DFT results

AlOs (Pm-3m), Si diffusion via vacancies, from substitutional Si on the Os sublattice plus an Os vacancy, the most stable pair having Si on an Al site | RPBE on r²SCAN geometries (remark: the same calculation in r2SCAN missed its lab check; an upper bound) | extrinsic diffusion activation energy (fixed vacancy concentration): 1.44 eV
amorphous indium gallium zinc oxide with an atomic ratio of In:Ga:Zn = 1:4:1, Zn atom (bonded to 4 O; 3.75 Å from the defect) at an O vacancy (charge 0; the missing O was bonded to 1 In, 1 Ga and 1 Zn; nearest metals Ga at 1.5 Å, In at 1.8 Å, Zn at 2.5 Å, Ga at 3.3 Å and Ga at 3.5 Å) | DFT (r2SCAN) (remark: such values missed their lab check; a learned potential made the glass) | ⁶⁷Zn C_Q: -17.5 MHz | quadrupolar asymmetry: 0.76
Si(100)-(2×1), with one H on each dimer atom, reaction Si-H* + SiH2(NMe2)2 → Si-SiH2(NMe2)* + HNMe2 (ligand exchange on a hydrogen-ended surface), 1.18 nm² cell | HSE06-D3(BJ)//r²SCAN+rVV10 (remark: not checked against measurements; includes a rearrangement after desorption; the by-product is still bonded) | desorption energy of the gas-phase product: -0.20 eV
amorphous Ga-Zn oxide (Ga:Zn = 2:1), O atom (bonded to 2 Ga and 1 Zn at 1.83 to 1.95 Å), defect-free, quenched sample 3 | LAK on r²SCAN geometries (remark: such values missed their lab check; a learned potential made the glass) | NQCC C_Q for ¹⁷O: 5.08 MHz